First-principles data

ScAgCuIn (space group F-43m) was studied in DFT (r2SCAN), where its unit cell dimension a equals 6.566 Å, its density equals 7.771 g/cm³, its mean NN distance equals 2.843 Å and its separation of the closest pair of atoms equals 2.843 Å. Copper on the magnesium site in MgZn2S2Te (space group Imm2) (1 in 5) was studied in DFT (r2SCAN), where its substitution energy E_sub equals 2.30 eV.